| Compound | Space group | System | Functional | V/N [Å^3/atom] |
|---|---|---|---|---|
| FePd (iron palladium) | R3̄m, #166 | at 3 gigapascals | DFT (PBEsol) | 13 |
| gallium scandium oxide (Ga₃ScO₆) | R3, #146 | - | SevenNet-l3i5 (machine-learned potential) | 11 |
| HgZn₂S₂Te | P3m1, #156 | - | Stillinger-Weber (force field) | 24 |
| Zr₃Si₅C₈ | P4̄, #81 | - | DFT (LDA) | 12 |